Calculated properties

Ag2AuZn6 [C2/m] by r2SCAN => D(EF) 0.29 per eV per atom
rhombohedral K4CeY3S8 [R-3m] by r²SCAN+rVV10 => occupation n_3p per S atom 4.9, barycentre of the filled part of the S 3p band referenced to the valence band edge Ev -3.34 eV
tetragonal NaGaPo2 [I4/mcm] by HSE06 => calculated smallest direct band-gap energy Eg,dir 0.48 eV, calculated fundamental gap including spin–orbit effects 0.00 eV
monoclinic BiSn5Se6 [C2/m] by r²SCAN+rVV10 => occupation n_6s per Bi atom 2.0, occupied Bi 6s band center relative to the Fermi level -11.54 eV, occupation n_6p per Bi atom 2.5, occupation n_5s per Sn atom 1.9, occupied Sn 5s band center relative to the Fermi level -6.73 eV, occupation n_5p per Sn atom 1.8